Crystal	Symmetry	Functional	Daylight through a 10 nm film [%]	Width of hyperbolic range [eV]	Mean interband ε2 from 800 to 2500 nm
Ag5Eu	P6/mmm	DFT-r2SCAN	47	0.00	27
Mg4Pd5Sb4	R3m	DFT-r2SCAN	69	0.00	20
In	R-3m	DFT-r2SCAN	11	0.00	15
N4ScTiZr2	P2/m	DFT-r2SCAN	77	0.00	12